DFT results

[rev-vdW-DF2] adsorbed O2 on bare Pt(111), molecularly adsorbed at 0.94 per nm²: shortest O(adsorbate)-Pt(surface) bond length = 2.01 Å
[r2SCAN+rVV10] hydrogenated amorphous silicon carbide (SiC:H) with 42% H (modelled as Si40C44H60), reaction Si-Si + HF → Si-F + H-Si of one molecule with one Si-Si bond, at one 2.4 Å bond picked as typical, with the attacked Si bonded to 1 H, 1 C and 2 Si, and the leaving Si to 3 C and 1 Si at angles of 89°, 111° and 119° to the bond (remark: this method missed its lab check on reaction energies; the glass is a bond-switching model): reaction Gibbs energy at 25 °C and 1 bar partial pressure of each gas = 0.11 eV, reaction Gibbs energy at 400 °C and 1 bar partial pressure of each gas = 0.71 eV, reaction Gibbs energy at 900 °C and 1 bar partial pressure of each gas = 1.49 eV
[PBEsol] a 2-atom Ir cluster on bare InP(110), lowest form found, including any reaction with the surface (remark: the same calculation in r2SCAN+rVV10 missed its lab check; an atom lies within the surface; it reacts with the surface, and a lower structure may well be missing): energy gain per atom on clustering of isolated adatoms (positive if clustering is favorable) = 1.46 eV, energy per metal atom referenced to the bulk phase of the metal = 0.66 eV, binding energy per atom relative to free atoms (positive = bound) = 7.72 eV
[HSE06-D3(BJ)//r2SCAN+rVV10 with a ωB97M-V cluster correction] Si(100)-(2×1), with one H on each dimer atom, etch step (*Si)SiH3 → *SiH + SiH2(g) (SiH2 leaving; once the site has reacted with 2 H2), 1.18 nm² cell (remark: r2SCAN+rVV10 missed its lab check on barriers; a lower path may exist; the products lie above the transition state; the saddle covers only part of the step): E_a = 1.75 eV, overall activation energy (maximum energy rise from any state to any later state, desorption included) = 2.57 eV
[r2SCAN] a-InGaZnO (In:Ga:Zn = 4:2:3), Zn atom (bonded to 5 O; 3.65 Å from the defect) at interstitial H (charge -1; as H on metal; nearest metals In at 1.8 Å, Zn at 1.8 Å, Ga at 2.8 Å, In at 2.9 Å and Zn at 3.0 Å) (remark: such values missed their lab check; a learned potential made the glass; usually not the lowest form at this charge): ⁶⁷Zn NQCC (C_Q) = -23.8 MHz, asymmetry parameter of the nuclear quadrupole interaction = 0.79
[BEEF-vdW on rescaled rev-vdW-DF2 geometries] Si-terminated tetragonal WSi2(112) with subsurface interstitial F, 1.2 F/nm², most stable site at a depth of 2.15–4.3 Å (remark: the same calculation in rev-vdW-DF2 missed its lab check on pure metals; metastable, as a structure with a displaced host atom lies lower): ΔE_abs(F) vs. HF(g) − ½ H2(g) (< 0 exothermic) = 4.71 eV, ΔE vs. F(ads) = 6.53 eV
[HSE06] amorphous gallium zinc oxide (Ga:Zn = 5:1 in atomic ratio) with interstitial chlorine, E_F = E_CBM, with respect to ½Cl2, site geometry at charge -1: chloride ion, d(Cl–Ga) = 2.28 and 2.60 Å (remark: a learned potential made the glass; not checked against measurements; one site in one model): defect formation energy E^f[X^q] for q = -1 = -1.00 eV
[scalar-relativistic ωB97M-V] an isolated pair of neutral Si and Ru atoms, lowest electronic state found, spin-unrestricted (remark: unlike r2SCAN's): excess of α over β electrons at an interatomic distance of 0.5 Å = 0.00, excess of α over β electrons at an interatomic distance of 1.5 Å = 0.00
[r2SCAN] Ge-for-Ta substitution in amorphous Ru50Ta50, mean value over the sites sampled (remark: this method missed its lab check; a learned potential made the glass; only 1 site gave a value; sites were chosen for an easy hop of the host's atom): vacancy-hop activation energy relative to Ta self-diffusion (migration barrier difference minus binding energy) = -1.31 eV
[scalar-relativistic Hartree-Fock] neutral O atom interacting with a neutral Cd atom in vacuum, lowest electronic state found, unrestricted calculation (remark: unlike r2SCAN's): excess of α over β electrons at an interatomic distance of 1.8 Å = 2
[ωB97X-D3(BJ)] transition state for gas-phase ligand exchange between Si(CH3)4 and Zn(C2H5)2 to give Si(CH2CH3)(CH3)3 and Zn(C2H5)(CH3), singlet reaction channel: bond-breaking Si···C distance = 2.33 Å, Mayer bond order of the breaking Si–C bond = 0.42, bond-breaking Zn···C distance = 2.16 Å, Mayer bond order of the breaking Zn–C bond = 0.42, incipient Si–C bond distance = 2.28 Å, Mayer bond order of the developing silicon–carbon bond = 0.51
[r2SCAN] amorphous oxide of In and Ga in the atomic ratio 1:1, O atom (bonded to 3 In; 3.57 Å from the defect) at an O vacancy holding one H (charge -1; as H on metal; the missing O was bonded to 3 In; nearest metals In at 1.7 Å, In at 1.9 Å, In at 2.4 Å, Ga at 3.4 Å and In at 3.4 Å) (remark: such values missed their lab check; a learned potential made the glass; metals trap two of the electrons, and in HSE06 such forms are almost never as stable as charge +1): ¹⁷O quadrupole coupling C_Q (eQV_zz/h) = 4.49 MHz, asymmetry parameter of the nuclear quadrupole interaction = 0.64
[rev-vdW-DF2] F–P bond scission of PF* to F* + P* over the Al/Ir termination of IrAl(110) (remark: this method missed its lab check; an adsorbate has partly split; the saddle has no imaginary mode on a rigid slab; the saddle is mainly another motion than the bond's breaking): transition-state energy relative to the adsorbed reactant = 0.19 eV
[HSE06 on r2SCAN geometries] heavily In-doped 4H-SiC (P6_3mc) with 6.25% substitution on the C sublattice (3.0×10²¹ cm⁻³), neutral dopant in a periodic supercell, hexagonal site with 4 Si neighbors, undoped r2SCAN lattice parameters, 3m site symmetry, without SOC (remark: not checked against measurements): calculated intrinsic band gap of the host material = 3.137 eV
[HSE06] fluorine substituting for oxygen in amorphous indium gallium zinc oxide (In:Ga:Zn = 2:1:3), mean across sites (remark: a learned potential made the glass; not checked against measurements): ΔE_rxn of O vacancy filling (½F2 reference, charge 0 → +1, E_F = E_C, negative when favored) = -4.43 eV
[r2SCAN+rVV10] Cl-adsorbed cubic TaN(100) (θ = 20.8 Cl/nm², initially adsorbate-free surface), cell area 0.77 nm² (remark: a rebuilt layer, which a real surface needn't reach; r2SCAN+rVV10's magnetism here may be an artefact; the slab may be too thin; the starting surface has a lower form): Bader charge averaged over added chlorine atoms that each bind 2 Ta and sit over 0.6 Å below one or more of those = -0.66 e, mean chlorine–tantalum bond length for added chlorine that is 2-fold coordinated by tantalum and sits over 0.6 Å below at least one of those atoms = 2.487 Å